Calculated properties

When FeCo2Ga3 in P4/mmm is calculated with DFT-PBEsol, the N(E) within ~0.2 eV of EF is 0.634 states/eV per atom, the degree of spin polarisation around EF is -24.59 %, the G_VRH is 97.39 GPa, the Hill-averaged Young's modulus is 251.7 GPa, the elastic tensor component C11 is 284.9 GPa and the elastic tensor component C12 is 167.7 GPa.
When Ca2W2N5 in C2/m (strained +1.5% in shear between [010] and [001]) is calculated with DFT-r2SCAN, the mean nearest-neighbor separation is 1.973 Å, the shortest W–neighbor distance in the first coordination shell is 1.778 Å and the longest center-to-vertex distance in the W coordination polyhedron is 2.134 Å.
We ran MACE-MPA-0 (machine-learned potential) on Ag6SnSO8 in I4_1/amd ((110) in-plane biaxial strain of +2%) and found that its cell volume per atom is 15.6 Å3/atom.
We ran DFT-r2SCAN on coesite (silicon dioxide) ((100) in-plane biaxial strain of -2%) and found that its unit-cell edge length a is 7.186 Å, its unit-cell edge length b is 12.15 Å, its lattice parameter c is 6.994 Å, its D_calc is 2.987 g cm⁻³, its mean nearest-neighbor separation is 1.604 Å and its shortest Si–neighbor distance in the first coordination shell is 1.585 Å. As measured, SiO2 (coesite, C2/c) has a = 7.143, c = 12.36 Å (296 K, monoclinic setting with gamma = 120 deg, X-ray diffraction, on the paper's own axes). As measured, unstrained SiO2 (α tridymite, C2/c) has a density of 2270 kg/m³.
We ran SevenNet-0 (machine-learned potential) on Ti3Nb3Ge2Si in P-62m and found that its E_form is -0.62 eV per atom.
When CuIn3As2S2 in P-4m2 is calculated with DFT-HSE06, the calculated energy gap is 0.67 eV.
When Mo3GaC2 in P6_3/mmc is calculated with PET-OMat-S (machine-learned potential), the cell volume per atom is 12.4 Å3/atom.
We ran DFT-HSE06 on V15Co in Cmmm and found that its calculated energy gap is 0.00 eV.
We ran DFT-HSE06 on Cd7STe6 in R3m ((0001) in-plane biaxial strain of +0.5%) and found that its calculated energy gap is 1.22 eV.
We ran GW (G0W0@r²SCAN) on Sr2NiPdS4 in C2/m (using the Sr2NiPdSe4 cell parameters) and found that its calculated energy gap is 0.97 eV.
When Rh2Al3 in P-3m1 is calculated with DFT-r2SCAN, the elastic tensor component C33 is 293.0 GPa, the elastic tensor component C44 is 47.60 GPa, the polycrystalline Poisson's ratio ν (Hill average) is 0.336, the longitudinal wave speed cL in a polycrystal is 6.221 km s⁻¹, the vt (polycrystal) is 3.089 km s⁻¹ and the Debye temperature derived from elastic moduli is 416.0 K.
When TiCrIrZn in F-43m (-1% uniaxial deformation along [001]) is calculated with WC, the magnetization M is 0.73 μB/atom.